anatase titanium dioxide [I4$_1$/amd, no. 141], scandium incorporated on the titanium sublattice; r2SCAN; closest scandium–oxygen distance, charge state +1 2.00 Å; Sc off-site displacement, q = +1 0.09 Å
HZO [Pc, no. 7], gallium incorporated on the hafnium sublattice paired with tungsten incorporated on the hafnium sublattice, polar orthorhombic phase, Hf and Zr in alternate (001) planes, charge -2, spin 3/2, about C1 symmetry, nucleus: Zr with 7 O at 2.04 to 2.25 Å, 3.43 Å from the atom with the most spin; r2SCAN on HSE06 geometries (remark: hardly checked against measurements for such a metal; the isotropic part is numerically unsure by about 3 MHz; the isotropic part lacks core polarization; in a test radical the isotropic part was over 25% off the all-electron value); isotropic ⁹¹Zr HFCC -4.87 MHz
bixbyite scandium oxide, magnesium incorporated on the scandium sublattice paired with a hydrogen interstitial, charge 0, C1 symmetry, local vibrational mode: the highest of 3, mainly a stretch of O-H; r2SCAN (remark: rough, as the stretch pulls hard on its neighbours); harmonic frequency shift on replacing the defect's hydrogen with deuterium -759.8 cm-1; H/D wavenumber ratio in the harmonic approximation on deuteration of the defect 1.367; ¹⁶O → ¹⁸O isotope shift of the harmonic frequency for an O atom 1.01 Å from the defect H atom -10.4 cm-1
SiO$_2$(101) (α-cristobalite, single SiOH: 4.9 nm⁻²), N atom (in CH6AlN2; bonded to 2 H and N, and to Si of the surface) of the adsorbed product of the step O-AlMe2* + N2H4 → O-AlMe(NHNH2)* + CH4 (earlier: AlMe3 monomer binds at O-H and loses Me as CH4), adsorbate coverage of 0.61 per nm²; HSE06 ΔSCF on r2SCAN+rVV10 geometries (remark: its lab check passed, but had no case like this; the product may have lower forms); N 1s core ionization energy (relative to the vacuum level of the surface with no adsorbate, calibrated using one experimental peak) 407.18 eV
3C-gallium phosphide, magnesium incorporated on the gallium sublattice paired with magnesium incorporated on the gallium sublattice, charge -1, spin 1/2, about C2v symmetry, nucleus: P with 4 Ga at 2.36 to 2.37 Å, 7.71 Å from the atom with the most spin, mean of 2 alike; HSE06 (remark: probably depends on the cell's size; the isotropic part lacks core polarization); isotropic ³¹P hyperfine coupling constant 8.36 MHz; ³¹P anisotropic hyperfine coupling constant b (A∥ = a + 2b) 10.6 MHz
a free-standing (110) film of 6 cation layers cut from rutile (P42/mnm) TiO2, 2×1 cell, bare, doped with 1 Ba for Ti and 1 O vacancy per 38 Å² cell, dopants in the second cation layer; r2SCAN+rVV10 (remark: not checked against measurements); solution energy (taking up rock-salt BaO and giving off rutile TiO2) 0.296 eV per Ba; change in vacuum-level offset upon doping (face nearer the dopants minus far face) 0.31 eV
hydroxylated monoclinic HfO$_2$($\bar{1}$11) slab carrying 2.3 bridging and 2.3 terminal OH groups per square nanometer, band of the antisymmetric Ti-Cl stretch of Cl bonded to Hf and Ti (mixed with the antisymmetric Hf-O stretch of OH bonded to two Hf; one mode per cell) at the reacting site after the step O-H* + TiCl4 → O-TiCl3* + HCl, slab model with a cell area of 1.3 nm²; PBEsol (remark: not checked against measurements; the product may have lower forms; less sure, as it couples to atoms that were held); infrared band strength per cell for out-of-plane polarisation 0.1 km/mol
step CH$_2$NC* → CH$_2$* + CN* on the (131) surface of C54-TiSi$_2$ (a < b < c) with Si/Ti termination; harmonic transition-state theory on r2SCAN+rVV10//rev-vdW-DF2 (remark: the same calculation in rev-vdW-DF2 missed its lab check on barriers); log10 of the forward rate constant in s⁻¹ at 200 °C 2.5; log10 of the forward rate constant in s⁻¹ at 300 °C 4.3; log10 of the forward rate constant in s⁻¹ at 400 °C 5.5; log10 of the reverse rate constant in s⁻¹ at 300 °C, per site at unit coverages -4.5
O-covered Ir(111) (0.25 ML, fcc sites, 2×2), Cl atom (bonded to Si, and to Ir of the surface) of intact adsorbed SiH3Cl, adsorbate coverage of 0.98 per nm²; r2SCAN on r2SCAN+rVV10 geometries (remark: at best metastable, as a reacted form is lower); Cl Bader charge (ground state) -0.66 e; q$_{Bader}$(Cl) with the core hole (hole charge included) -0.07 e; Bader electrons gained by the adsorbate upon core-hole creation (overestimates the charge transfer) 0.38
bare (110)-oriented In$_{0.5}$Ga$_{0.5}$As substrate, etch step HF(g) → F (on 1 Ga) + H (on 1 As) (HF splitting its H-F bond, starting over Ga and As), lateral cell size: 1.46 nm²; r2SCAN+rVV10 (remark: the alloy is an ordered stand-in); out-of-plane dipole change per cell at the transition state (relative to the surface before reaction, positive outwards) -0.06 e Å; dipole change Δμ per cell along the outward surface normal (adsorbed-product state minus starting surface) -0.16 e Å
O vacancy with added 2 F near the interface of SiO2 on the polar faces of 4H-SiC, d = 0.7 Å into a-SiO$_2$ from interface 2, 4H-SiC(000$\bar{1}$) C face / a-SiO$_2$; TASK (remark: one site in one model; shallow levels aren't counted; its depth differs with its charge); equilibrium charge state for E$_F$ = E$_{VBM}$ of 4H-SiC 0.00 e; lowest-formation-energy charge state at the 4H-SiC conduction band minimum -2 e
clean (0001) surface of ruthenium, band of the twist of NH2 bonded to two Ru (2 modes per cell) at the reacting site after the step N2H4 → NH2* + NH2* (N2H4 dissociates at its N-N bond), slab model with a cell area of 1.0 nm²; r2SCAN+rVV10 (remark: such values missed their lab check in r2SCAN+rVV10; the product may have lower forms); intensity-weighted ⟨ν̃_harm⟩ 625 cm-1; harmonic vibrational frequency upon H-to-D isotopic substitution 445 cm-1
t-phase HfO$_2$ (space group P42/nmc) with 6.25 cation% Si and 6.25 cation% Sn, no applied stress, one SQS realization with cell contents Hf$_{28}$Si$_2$Sn$_2$O$_{64}$; r2SCAN (remark: the same calculation in r2SCAN+rVV10 missed its lab check; the tetragonal cell is distorted, and is tetragonal only on average; functionals disagree widely); direction-averaged clamped-strain static permittivity 22.4; minimum principal static dielectric constant (clamped, constant strain) 16.0; intermediate principal clamped static permittivity ε^S 24.6; maximum principal value of the clamped static dielectric tensor (constant strain) 26.6
a Ga vacancy near the interface of Al2SiO5 on GaN(0001), 3.5 Å into the GaN from interface 1, the Ga face, (0001), of GaN against Al2SiO5, at a site bonded to 4 N; TASK (remark: one site in one model; a metastable level in HSE06; the defect moves or rebonds away from this site; includes a wider rearrangement of the stack; not converged with the cell's size; the same calculation in HSE06 missed its lab check); E$_t$ − E$_v$ (+2/+1), GaN 1.75 eV; E$_t$ − E$_v$ (+2/-1), GaN 1.39 eV
an O vacancy with added 2 H near the interface of Al-doped HfO2/SiO2 on Si(001), 0.5 Å into the amorphous SiO2 from interface 2, the first interface of SiO2 with HfO2; HSE06 (remark: one site in one model; not checked against measurements); E$_b$ relative to 2 free H atoms (positive if bound), at fixed charge q = 0 4.69 eV; binding energy relative to 2 atomic H (positive if bound), E$_F$ = 0 at the Si VBM 4.69 eV; E$_{bind}$ (positive = bound) referenced to 2 H atoms in vacuum, E$_F$ = (E$_{VBM}$ + E$_{CBM}$)/2 of Si 4.69 eV; energy released on binding 2 free H atoms, E$_F$ = E$_{CBM}$ of Si 4.69 eV
MgO [Fm-3m], N on O's site next to a vacancy of O, charge +2, spin 1/2, about C2 symmetry, nucleus: N with 6 Mg at 2.07 to 2.22 Å, part of the defect and with the most spin; PBEsol on HSE06 geometries; isotropic hyperfine parameter A$_{iso}$ of ¹⁴N 12.1 MHz; ¹⁴N anisotropic hyperfine constant b (A∥ = a + 2b) 31.0 MHz; ¹⁴N quadrupole coupling constant e²qQ/h 5.50 MHz; net spin within the atom's Voronoi cell 0.700 electrons
zircon-type ZrSiO$_4$, aluminum incorporated on the silicon sublattice, q = +1, S = 1, approximate C2 symmetry; r2SCAN on HSE06 geometries (remark: a lower, rearranged state exists); total aluminum spin population -0.01 electrons; total oxygen spin population 2.08 electrons; total silicon spin population -0.01 electrons; total zirconium spin population -0.05 electrons
silicon carbide [P6$_3$mc, no. 186], carbon recoil atom, 4H stacking, struck atom on one of the non-equivalent sites with 4 Si first neighbours, 0 K cell of 192 atoms, knock-on direction [-1 0.52 0.48 0.73], tilted 45° from the vector to a bonded neighbour, Si atom 4.3 Å ahead along the recoil line and 0.9 Å off it; r2SCAN molecular dynamics; peak kinetic energy of any non-PKA atom (29.7 eV recoil) 2.8 eV
ditantalum silicide [I4/mcm, no. 140], unsupported 1.76-nm-thick nanosheet with (101) faces, made, 27-atomic-layer slab, both surfaces Ta-terminated, unrelaxed spacing of 0.34 Å to the subsurface Si layer, T = 300 K, transport along [1$\bar{1}$$\bar{1}$]; PBEsol + non-self-consistent spin-orbit coupling on rescaled r2SCAN geometries (remark: not checked against measurements); ballistic conductance per width G/W at -0.2 eV relative to the Fermi level 4.99 G₀/nm; ballistic conductance per width G/W at -0.1 eV relative to the Fermi level 4.94 G₀/nm; ballistic conductance per width G/W at +0.1 eV relative to the Fermi level 4.57 G₀/nm; ballistic conductance per width G/W at +0.2 eV relative to the Fermi level 5.23 G₀/nm
Rh [Fm-3m], cleavage through a sheet of Co on Rh sites in the (111) plane, 4.0 Co per nm² or 1 per 4 primitive cells of the plane, neutral cell, cut between atomic planes 2.19 Å apart; r2SCAN (remark: r2SCAN probably overstates the clean faces' magnetism); decohesion energy for complete rigid separation 4.552 J m⁻²
a-InGaZnO$_4$ at a low density of 5.53 g/cm³, O atom (neighbours Ga at 1.84 Å (which has 4 O), Zn at 2.04 Å (5 O), In at 2.15 Å (5 O), In at 2.50 Å (5 O); 2.38 Å from the defect) at an O vacancy with one H 4.3 Å away (charge +1; as H on metal; the missing O was bonded to 3 Ga and 1 Zn; the metals nearest to the vacant site are Ga at 2.1 Å, Zn at 2.2 Å, Ga at 2.4 Å, Ga at 2.5 Å and Ga at 3.1 Å); r2SCAN (remark: such values missed their lab check; a learned potential made the glass; the structure isn't a minimum in HSE06); NQCC C_Q for ¹⁷O 3.63 MHz; η (EFG) 0.67
amorphous In-Ga-Zn oxide (In:Ga:Zn = 3:2:1), O atom (of a hydroxyl; neighbours Ga at 1.82 Å (which has 4 O), In at 2.20 Å (4 O); H at 0.979 Å; 0.98 Å from the defect) at interstitial H (charge -1; as a hydroxyl; nearest metals Ga at 2.4 Å, In at 2.8 Å, In at 3.0 Å, In at 3.2 Å and Ga at 3.2 Å); LAK on r2SCAN geometries (remark: such values missed their lab check; a learned potential made the glass; it may ionize in a larger cell; metals trap two of the electrons, and in HSE06 such forms are almost never as stable as charge +1; includes a lasting rearrangement of the glass; the sign means little, as η is near 1); NQCC C_Q for ¹⁷O -6.84 MHz; η (EFG) 0.97
α-quartz germanium dioxide [P3$_1$21, no. 152], interstitial calcium diffusion, path: the lowest for long-range travel along one line, charge +2; PBEsol (remark: not checked against measurements); migration energy ΔE$_m$ 0.22 eV; migration volume ΔV$_m$ = ∂E$_m$/∂P 0.0 Å³; slope of migration energy vs. tensile biaxial strain in the (001) plane -5 meV/%; minimum strain derivative of the migration barrier over orientations, uniaxial stress along [100] (tensile strain positive) -59 meV/%; max. dE_m/dε over orientations (uniaxial stress ∥ [100], tensile ε > 0) 30 meV/%
interstitially incorporated Be in amorphous Ta$_4$N$_5$, atom relaxed after insertion at the largest voids, unweighted mean over sites; RPBE on r2SCAN geometries (remark: the same calculation in r2SCAN missed its lab check; a learned potential made the glass; single hops understate the barrier to diffusion); single-hop diffusion barrier, easiest hop 1.03 eV
Ge_1 on W(100); r2SCAN+rVV10 (remark: the slab's magnetism may be an artefact); nearest-neighbor W distance at the saddle point of the minimum-barrier hop 2.51 Å; height above the topmost atom of the clean surface at the saddle point of the lowest-barrier hop 1.83 Å; Bader charge at the saddle point of the lowest-barrier hop -0.36 e; abs(μ$_{spin}$) on the adatom (Hirshfeld, easiest-hop saddle) 0.00 μB
amorphous In-Ga-Zn oxide (In:Ga:Zn = 1:3:2), O atom (neighbours Ga at 1.80 Å (which has 5 O), Zn at 2.00 Å (5 O), In at 2.12 Å (5 O); 3.04 Å from the defect) at an O vacancy (charge +2; the missing O was bonded to 2 Ga and 1 Zn; nearest metals Ga at 1.9 Å, Zn at 2.1 Å, Ga at 2.6 Å, Ga at 3.2 Å and Zn at 3.3 Å); LAK ΔSCF on r2SCAN geometries (remark: not checked against measurements; a learned potential made the glass; without the cell's charged background, about 0.2 eV higher per unit of positive charge); O 1s core-level binding energy shift relative to the O average in the defect-free film -0.17 eV
adsorbate-free β-Ga$_2$O$_3$(010), reacted SiH4 (split into SiH3 (on O) and H (on Ga)), adsorbate coverage of 0.73 per nm²; r2SCAN on r2SCAN+rVV10 geometries (remark: the surface is metastable, as it has a lower form; other products may be lower); vacuum level with the adsorbate relative to that of the adsorbate-free surface -0.18 eV
amorphous indium gallium zinc oxide with an atomic ratio of In:Ga:Zn = 1:4:1, Ga atom (bonded to 5 O; to 6 O without the defect; 2.21 Å from the defect) at an O vacancy holding two H (charge +2; as one H on metal and a hydroxyl; the missing O was bonded to 1 In, 1 Ga and 2 Zn; nearest metals Zn at 1.9 Å, Zn at 2.0 Å, Ga at 2.2 Å, In at 2.4 Å and Ga at 3.5 Å); r2SCAN (remark: such values missed their lab check; a learned potential made the glass; the structure isn't a minimum in HSE06); ⁷¹Ga QCC (C_Q) 8.2 MHz; η (EFG) 0.78
perovskite cell of 8 CaTiO$_3$ units with 1 of its titanium atoms replaced by cerium, fully relaxed, space group P1; HSE06 on r2SCAN+rVV10 geometries (remark: not checked against measurements); computed electronic band gap 4.08 eV
silicon (amorphous, hydrogenated, 10 at.% H, cell formula H$_{12}$Si$_{108}$), reaction Si-H + HBr → Si-Br + H2 of one molecule with one Si-H bond, minimum over the sampled bonds of this type; PBE0-D3(BJ) on r2SCAN+rVV10 geometries (remark: barely checked against measurements; a learned potential made the glass; some cells of the glass have a lower form; probably about 0.2 eV too low, to judge by coupled cluster on molecules; the molecule may have easier ways to react; a higher saddle may lie on the way); barrier height ΔE‡ relative to the infinitely separated molecule and glass -0.09 eV
silylation Pt(acac)2 + SiHCl$_3$ → Pt(SiCl$_3$)(acac) + acacH in the gas phase, Hacac: acetylacetone (enol), acac: acetylacetonate; PW6B95-D3(BJ)//ωB97X-D3(BJ) (remark: not checked against measurements); ΔH$_{TS}$ (298 K, singlet, step 2 of 2, vs. separated reactants) 41.9 kJ mol⁻¹
product complex of the gas-phase abstraction Ru(CH3)Cp(CO)2 + O → Ru(CH2)Cp(CO)2 + OH, triplet electronic state; r2SCAN-D4//ωB97X-D3(BJ) (remark: not checked against measurements); enthalpy change from the free reactants at 298 K -71.6 kJ mol⁻¹